NaSi₂BO₆ (space group I4̄) by r²SCAN → atomic volume 12.0 Å^3/atom
Ti₂VIr₃Ga₃ (space group P6₃/mcm) by GGA-PBE → net magnetic moment μ 0.00 μ_B/atom
TiBe₃ (space group R3̄m) by GGA-PBE → net magnetic moment μ 0.18 μ_B/atom
PbHgMoO₅ (space group P1̄) by r²SCAN → atomic volume 15.5 Å^3/atom
Ca2MnWO6 (space group P21/c) by r2SCAN+U → crystallographic density D_x 5.72 g cm⁻³, energy above the convex hull of competing phases -18 meV/atom
ScMgPd (space group P6̄2m) by GGA-PBE → crystallographic density D_x 4.99 g cm⁻³, energy above the convex hull of competing phases 7 meV/atom, E_coh 3.72 eV per atom, N(E_F) 0.98 per eV per atom
SrLu3Ni2Ge6 (space group P6/mmm) by r²SCAN → formation enthalpy -0.68 eV per atom
KMgBe₃F₉ (space group R3) by r²SCAN → atomic volume 14.1 Å^3/atom
CoNi14In7 (space group Amm2), double counting: fixed, kelvin: 300 by PBEsol+DMFT at 300 K with a fixed double counting → magnetic-ion share of the DMFT DOS at the gap edge where that share is smaller (0 if gapless or if a wide band sets the gap) 0.0 %
CsClO₄ (space group Cmcm) by HSE06 → theoretical VBM–CBM gap 7.65 eV
Cs₂NaMnF₆ (space group C2/m) by r2SCAN+U (remark: the magnetic order is undecided) → net magnetic moment μ 0.40 μ_B/atom
Cs₂HgBr₂Cl₂ (space group I4/mmm) by HSE06 → theoretical minimum direct band gap 3.33 eV, theoretical band gap including spin-orbit coupling 2.48 eV
K₂MgCrF₆ (space group P4/mmm) by HSE06 → theoretical minimum direct band gap 4.05 eV, crystallographic density D_x 3.22 g cm⁻³
V2SiO4 (space group Pnma) by HSE06 (remark: from a coarse k-mesh) → HSE06-calculated average altermagnetic (AM) splitting of opposite-spin bands 0.001 eV
LiNi₂ZnH₆ (space group P4/mmm) by r²SCAN → atomic volume 6.7 Å^3/atom
BiF₃ (space group P6₃/mmc) by HSE06 → theoretical minimum direct band gap 6.80 eV
Sr₃MnTiO₇ (space group I4mm) by r2SCAN+U → theoretical minimum direct band gap 0.92 eV
Zr₄GaP (space group I422) by r²SCAN → crystallographic density D_x 6.65 g cm⁻³, energy above the convex hull of competing phases -21 meV/atom, E_coh 5.72 eV per atom, N(E_F) 0.45 per eV per atom
Rb₂MnCl₅ (space group P4/mmm) by r2SCANh → theoretical VBM–CBM gap 1.96 eV
TiNi₂Si₂ (space group I4/mmm), NM calculation by r²SCAN → crystallographic density D_x 5.78 g cm⁻³, E_coh 5.31 eV per atom, N(E_F) 0.766 per eV per atom
KLiFeS₂ (space group Cm) by r²SCAN → crystallographic density D_x 2.72 g cm⁻³, energy above the convex hull of competing phases 8 meV/atom, E_coh 3.77 eV per atom
CrReO4F2 (space group P1) by r2SCAN+U → incompressibility 42 GPa
SrY2TiO6 (space group P21) by a learned potential, on a structure that the potential relaxed and DFT didn't → volume after relaxation with a machine-learning interatomic potential instead of DFT 12.85 Å^3/atom, E_f (MLIP energy and geometry, not DFT-relaxed) -3.652 eV per atom, ΔE_MLIP vs. competing phases (MLIP-relaxed, not DFT-relaxed) 79 meV/atom
La₂Os₂S (space group P6₃/mmc) by r2SCAN+rVV10 → net magnetic moment μ 0.00 μ_B/atom